First-principles data

| Compound | Space group | System | Functional | Remark | Result |
|---|---|---|---|---|---|
| sinoite (Si2N2O) | - | complex of silicon-site aluminum and silicon-site aluminum, charge -1, spin 1/2, about C1 symmetry, nucleus: O with 1 Si at 1.59 Å and 1 Al at 1.70 Å, 2.81 Å from the atom with the most spin | hybrid DFT (HSE06) | - | N_p↑ − N_p↓ in the atom's PAW sphere 0.012 electrons |
| hydroxylated (-111) face of monoclinic-phase HfO2 with singly coordinated OH at 2.3 nm⁻² and bridging OH at 2.3 nm⁻² | - | band of the symmetric C-H stretch of CH3 bonded to C (one mode per cell) at the reacting site after the step O-H* + Ru(EtCp)(dmpd) → O-Ru(EtCp)* + Hdmpd (dmpd = 2,4-dimethylpentadienyl), A_cell = 1.3 nm² | r²SCAN+rVV10 | such values missed their lab check in r2SCAN+rVV10; the product may have lower forms | harmonic normal-mode frequency 3009 cm-1; anharmonic wavenumber estimated from a Morse potential 2883 cm-1; ω_harm (D in place of H) 2164 cm-1 |
| α-cristobalite SiO2(101) slab bearing 4.9 single silanols (≡Si-OH) per square nanometer of surface | - | gain peak (mostly the O-H stretch of hydrogen-bonded OH bonded to Si; the lower in wavenumber of 2 such) in the infrared difference spectrum (after less before, reacting groups only, field normal to the surface, 20 cm-1 line width) of the step Sn-O-H* + HfCl4 → Sn-O-HfCl3* + HCl (earlier: SnCl4 binds at O-H and loses Cl as HCl, then H2O replaces the grafted group's Cl with OH, releasing HCl (three times)), A_cell = 1.6 nm² | r²SCAN+rVV10 | such values missed their lab check in r2SCAN+rVV10; the product may have lower forms | harmonic normal-mode frequency 3586 cm-1 |
| amorphous In-Zn-O with In:Zn = 1:3 | - | O atom (bonded to 1 In and 3 Zn; 2.85 Å from the defect) at an O vacancy holding one H (charge -1; as H on metal; the missing O was bonded to 1 In and 3 Zn; nearest metals Zn at 1.9 Å, Zn at 2.1 Å, Zn at 2.1 Å, In at 2.2 Å and Zn at 3.1 Å) | DFT (r2SCAN) | not checked against measurements; a learned potential made the glass; it may ionize in a larger cell; metals trap two of the electrons, and in HSE06 such forms are almost never as stable as charge +1; without the cell's charged background, about 0.2 eV higher per unit of positive charge; with the core hole its sign may differ | initial-state O 1s binding energy relative to the average for oxygen in the defect-free film -0.14 eV; initial-state oxygen 1s core-electron binding energy minus that of the same atom without the defect -0.18 eV |
| MgO | - | complex of oxygen-site nitrogen and an interstitial hydrogen atom, charge -1, spin 1/2, about Cs symmetry, nucleus: Mg with 1 H at 1.88 Å and 6 O at 2.08 to 2.19 Å, 1.88 Å from the atom with the most spin, mean of 2 alike | hybrid DFT (HSE06) | this charge is never the stable one | C_Q(²⁵Mg) -1.67 MHz; EFG asymmetry (V_xx − V_yy)/V_zz 0.63; ∫(ρ↑ − ρ↓) dV over the atom's Voronoi cell -0.001 electrons; s-projected spin magnetization within the atom's PAW sphere -0.001 electrons; d-orbital spin population in the atom's PAW sphere 0.002 electrons |
| Os | P6_3/mmc, No. 194 | vacancy-assisted iron migration, substituting for Os, as a complex with a vacant Os site | RPBE on r²SCAN geometries | - | magnetic moment of Fe in the lowest-energy state 1.98 Bohr magnetons |
| ZnGaInO4 | P2/m, No. 10 | complex of zinc-site lithium and an interstitial fluorine atom, Ga and Zn ordered in rows, charge +1, spin 3/2, about C1 symmetry, nucleus: F with 1 Li at 1.87 Å, 1 Ga at 1.92 Å and 1 Zn at 1.99 Å, part of the defect, 2.32 Å from the atom with the most spin | r²SCAN on HSE06 geometries | - | ∫(ρ↑ − ρ↓) dV over the atom's Voronoi cell 0.054 electrons |
| amorphous In-Ga oxide (In:Ga = 1:5) | - | O atom (bonded to 2 In and 2 Ga at 1.91 to 2.33 Å), defect-free, quenched sample 5 | r²SCAN with semicore states | such values missed their lab check; a learned potential made the glass | ¹⁷O C_Q 2.75 MHz |
| wurtzite GaN | P63mc | F on N's site next to In on Ga's site, charge +1, spin 1/2, about Cs symmetry, nucleus: F with 3 Ga at 2.06 to 2.10 Å, part of the defect, 2.56 Å from the atom with the most spin | hybrid DFT (HSE06) | this charge is never the stable one; in a test radical the isotropic part was over 25% off the all-electron value | Fermi contact hyperfine constant for ¹⁹F 1586 MHz; axial component b of the fluorine-19 hyperfine interaction (A∥ = a_iso + 2b) 110 MHz |
| In adatom on Rh(111) | - | - | RPBE | the same calculation in r2SCAN+rVV10 missed its lab check on metal adatoms | adsorption energy referenced to the isolated gas-phase atom (negative if bound) -2.873 eV |
| the reaction HfCpCl* → Hf(Cp)* + Cl* on Hf/N-terminated HfN(100) | - | - | RPBE//rev-vdW-DF2 | this method puts whole depositions too far uphill | surface reaction energy ΔE, each adsorbate in its own cell 0.20 eV |
| amorphous oxide with a metal composition of In:Ga:Zn = 1:3:6 | - | Zn atom (bonded to 5 O; to 4 O without the defect; 2.28 Å from the defect) at an O vacancy (charge +2; the missing O was bonded to 1 In and 3 Zn; nearest metals Zn at 2.2 Å, Zn at 2.2 Å, Zn at 2.3 Å, In at 2.4 Å and Zn at 3.0 Å) | DFT (r2SCAN) | not checked against measurements; a learned potential made the glass; includes a lasting rearrangement of the glass; without the cell's charged background, about 0.2 eV higher per unit of positive charge; with the core hole its sign may differ | initial-state Zn 1s binding energy relative to the average for zinc in the defect-free film -0.20 eV; initial-state zinc 1s core-electron binding energy minus that of the same atom without the defect -0.02 eV |
| Ga2O3 with an amorphous structure | - | one N2 molecule, at one cell's bottleneck, in a ring of 5 Ga and 5 O atoms, centred 1.44 Å from the nearest atom of the undisturbed glass, closest contact N to Ga 2.26 Å | r²SCAN on r²SCAN+rVV10 geometries | not checked against measurements; a learned potential made the glass; bonds of the glass change; for the intact gas, which may also react with the glass; a lower path may be missing | percolation barrier for permeation through the glass, measured from the free gas 4.17 eV; diffusion barrier (highest point on the lowest-barrier path through the glass, relative to the lowest-energy site) 2.93 eV |
| antipolar orthorhombic (Pbca) Hf0.5Zr0.5O2 with Sr on 3.12% of the cation sites, compensating vacancies on 1.56% of the O sites and uncompensated vacancies on 1.56% of the O sites | - | stress-free, one quasi-random Zr16Hf15SrO62 cell | DFT-PBEsol | not checked against measurements | relative energy with respect to the ferroelectric Pca2_1 phase -16.5 meV per formula unit |
| the gas-phase ligand exchange Ir(hfac)(CO)2 + AlCl3 → IrCl(CO)2 + Al(hfac)Cl2 | - | hfac: hexafluoroacetylacetonate | ωB97M-V//ωB97X-D3(BJ) | not checked against measurements | relative enthalpy ΔH of the singlet TS in step 1 of 2 at 298 K (separated reactants as zero) -57.4 kJ mol⁻¹ |
| layered hexagonal (held flat) BeO with Mg on 50% of the cation sites | - | stress-free, one quasi-random Be24Mg24O48 cell | DFT (LDA) | not checked against measurements | total energy difference with respect to the wurtzite phase 155.5 meV per formula unit |
| Al-terminated NiAl(100) slab with In substituted at one Al site 5.7 Å below the surface | - | - | rev-vdW-DF2 | - | z(In) − z(top atoms of clean surface) -5.68 Å; shift of In from its lattice site 0.05 Å; closest indium–nickel contact distance 2.59 Å; closest indium–aluminum contact distance 2.90 Å; Bader charge on In 0.17 e; maximum displacement of the host atoms 0.14 Å |
| aqueous-phase displacement of H2O from the [RuI(H2O)5]²⁺ ion by I⁻ to form [RuI2(H2O)4]⁺ | - | - | r²SCAN-D4/SMD//B3LYP-D4 with no outer waters | the same calculation in ωB97M-V/SMD missed its lab check; the method's mean absolute error on like measurements is 10.1 log units | log10 of the stability constant at 25 °C 8.7 |
| AlN | - | complex of aluminum-site beryllium and aluminum-site germanium, charge -1, spin 1/2, about Cs symmetry, nucleus: Ge with 4 N at 1.95 to 2.00 Å, part of the defect and with the most spin | PBEsol on HSE06 geometries | this charge is never the stable one; the isotropic part lacks core polarization | isotropic ⁷³Ge hyperfine constant -461 MHz; ⁷³Ge dipolar hyperfine constant T (A∥ = a_iso + 2T) -5.36 MHz |
| initially bare Cu(111), then modified (added N: 13.7 per nm²) | - | recoil ejection of N from the surface, kick along the outward normal to the N atom, which has 4 N-Cu bonds to the surface and is outermost, 0.66 nm² cell at 0 K | r²SCAN molecular dynamics | not checked against measurements | estimated asymptotic outward kinetic energy of N for an initial recoil energy of 8.225 eV 2.29 eV |
| Mo | Im-3m, No. 229 | ordered alloy with Cr substituting for 1 of 16 Mo atoms, Mo15Cr (Pm-3m), neutral cell, [100] uniaxial tension with lateral and shear stresses relaxed | RPBE | - | true stress at 12.5% tensile strain 26.3 GPa; true stress at 13.8% tensile strain 25.5 GPa; true stress at 15% tensile strain 24.2 GPa |
| AlRu | Pm-3m, No. 221 | zinc atoms randomly occupying ruthenium lattice sites, defect-to-lattice-site ratio 6.1:100, corresponding to 12% of the ruthenium positions | DFT-PBEsol | - | atomic RMSD from ideal lattice sites 0.10 Å; maximum principal strain relative to the perfect crystal at equal volume, in any cell, ±2 percentage points 0.7 % |
| amorphous Ga-Zn oxide (Ga:Zn = 1:2) | - | O atom (bonded to 1 Ga and 4 Zn; to 1 Ga and 3 Zn without the defect; 3.38 Å from the defect) at interstitial H (charge +1; as a hydroxyl; nearest metals Ga at 2.5 Å, Zn at 2.5 Å, Zn at 2.8 Å, Ga at 3.0 Å and Zn at 3.3 Å) | HSE06 on r²SCAN geometries | such values missed their lab check; a learned potential made the glass; includes a lasting rearrangement of the glass | ¹⁷O C_Q -1.33 MHz |
| amorphous In-Ga-Zn oxide (In:Ga:Zn = 2:1:3) | - | O atom (bonded to 2 In and 2 Zn; 3.08 Å from the defect) at an O vacancy holding one H (charge -1; as H on metal; the missing O was bonded to 2 In and 2 Zn; nearest metals Zn at 1.5 Å, In at 1.7 Å, Zn at 2.1 Å, In at 2.5 Å and In at 3.5 Å) | DFT (r2SCAN) | such values missed their lab check; a learned potential made the glass; it may ionize in a larger cell; metals trap two of the electrons, and in HSE06 such forms are almost never as stable as charge +1; the sign means little, as η is near 1 | ¹⁷O C_Q 2.37 MHz; electric-field-gradient (EFG) asymmetry η 0.92 |